compound; space group; case; theory; remark; result; experimental value
K3Na3Bi2; P3m1; -; HSE06; -; "unit cell dimension a 5.663 angstrom; unit cell dimension c 10.85 angstrom"; -
Zr4Ti2NbBi; Amm2; -; vdW-DF2; -; V/N 23 Å³/atom; -
Nb2BGe; P63/mmc; Si_Ge, substituted fraction x = 1/8; MACE-MPA-0 (machine-learned potential); -; energy of substitution -0.2 eV; -
4Ha-niobium(IV) selenide; -; -; rVV10; -; DOS within ~0.4 eV of E_F 0.756 states/eV per atom; -
Pb2Sn2HgS5(010) surface; Cm; film thickness 8.3 Å; HSE06; -; calculated band gap E_g 2.0 eV; -
TiFe2Rh; -; thin (110)-oriented layer, ≈8-Å-thick layer; LDA; -; "DOS within ~0.2 eV of E_F 0.804 states/eV per atom; spin polarisation near the Fermi level -36.14 %; highest spin moment of any atom 2.705 μ_B"; -
Ti3Ir4In; P4/mmm; -; r²SCAN; -; DOS within ~0.4 eV of E_F 0.587 states/eV per atom; -
TiNb4WC4; P-1; v_Nb^0 (site 2 of 2), relative to the pure elements, supercell of 30 atoms; r²SCAN+SOC; doubtful: it includes the strain energy of another functional's geometry; energy of formation 4.2 eV; -
tetragonal lanthanum orthovanadate; -; Ru_V, substituted fraction x = 1/6; DD-r²SCANH; -; "calculated occupied-unoccupied gap 2.850 eV; total spin moment m_s of the cell 1 μ_B; highest spin moment of any atom 0.691 μ_B"; -
ordered RhIn0.2Al0.8; P4/mmm; -; PBEsol; -; V/N 14 Å³/atom; -
LaPdGa2Al4; P4/mmm; -; PBEsol+SOC; doubtful; DOS within ~0.4 eV of E_F 0.225 states/eV per atom; -
La8As3P3N; R-3m; neutral As-on-P antisite, 30-atom cell; PBEsol; -; DOS within ~0.4 eV of E_F 0.571 states/eV per atom; -
Be3N2; P63/mmc; -; PET-OMat-S (machine-learned potential); -; ΔE_f -1.1 eV atom⁻¹; formation enthalpy -136.5 kcal/mol (β, hexagonal, 298 K)
Ta10Nb; -; thin (001)-oriented layer, roughly 7 Å in thickness, corresponding to a {510} face of the cubic parent; vdW-DF3-opt1; -; DOS within ~0.2 eV of E_F 1.020 states/eV per atom; -
NiHg4; Im-3m; -; LDA; -; DOS within ~0.4 eV of E_F 0.289 states/eV per atom; -
RbLiSnCl6; P312; -; r²SCAN; -; m_e* 1.12 m₀; -
Ag2In3Bi(110) surface; Fmm2; film thickness 9.9 Å; vdW-DF3-opt1; -; DOS within ~0.2 eV of E_F 0.381 states/eV per atom; -
NbRuPt2; P4/mmm; H_i^0, relative to the pure elements, supercell of 32 atoms; r²SCAN+SOC; -; energy of formation 0.6 eV; -
La2BiTe; I41/amd; (001) surface, 9.7 Å film; HISS; doubtful; DOS within ~0.2 eV of E_F 0.333 states/eV per atom; -
TiNi4P2; P42/mnm; -; r²SCAN+rVV10; -; V/N 11 Å³/atom; -
RaCoO6At; P312; -; HSE06; -; calculated band gap E_g 2.6 eV; -
Tl2ZrBr6; R-3; -; rev-vdW-DF2; -; reciprocal of the direction-averaged inverse hole effective mass 1.331 m₀; -
AgAuS2; C2/m; -; PBEsol; -; "DOS within ~0.2 eV of E_F 0.137 states/eV per atom; shear modulus (VRH average) 13.83 GPa; Hill-averaged Young's modulus 37.69 GPa; Poisson's ratio (Hill) 0.363; polycrystalline longitudinal elastic wave velocity v_l 2.870 km s⁻¹; transverse wave speed c_T in a polycrystalline solid 1.332 km s⁻¹"; -
MnSnSb2O8; Cmmm; Sn_Sb^0, 24-site supercell; r²SCAN; not the ground state; "DOS within ~0.4 eV of E_F 0.124 states/eV per atom; spin polarisation near the Fermi level 92.45 %; total spin moment m_s of the cell 8.982 μ_B; highest spin moment of any atom 4.157 μ_B"; -
BaCa2Au2; I4/mmm; Cd_Au, substituted fraction x = 1/10; r²SCAN+SOC; -; DOS within ~0.4 eV of E_F 0.721 states/eV per atom; -
PdAgTl2Cl6; Fm-3m; v_Tl^0, relative to the pure elements, supercell of 40 atoms; LDA; doubtful: it includes the strain energy of another functional's geometry; energy of formation 1.8 eV; -
2H-vanadium(IV) selenide; -; 2D form, 1 layer thick; rev-vdW-DF2+SOC; -; "highest spin moment of any atom 1.020 μ_B; largest orbital moment magnitude on any atom 0.006 μ_B"; -
zinc orthosilicate; I-42d; Pb_Zn, substituted fraction x = 1/8; LDA; doubtful: it includes the strain energy of another functional's geometry; energy of substitution 1.8 eV; -
CuZn2Al; Pmmn; (100) surface, 4.3 Å film; r²SCAN; doubtful; E_vac − E_F 4.5 eV; -
Ni3Ti-type TiPd3; -; Ru_Ti (site 1 of 2), substituted fraction x = 1/12; r²SCAN+rVV10; -; "DOS within ~0.4 eV of E_F 0.373 states/eV per atom; spin polarisation near the Fermi level 2.41 %; total spin moment m_s of the cell 4.149 μ_B; highest spin moment of any atom 2.463 μ_B"; -
TlIn4I5; Immm; -; WC; -; calculated band gap E_g 1.4 eV; -
CoPd4Al5(101) surface; P4/mmm; film thickness 11.6 Å; HSE12s; -; "DOS within ~0.2 eV of E_F 0.295 states/eV per atom; spin polarisation near the Fermi level 3.69 %; highest spin moment of any atom 1.705 μ_B"; -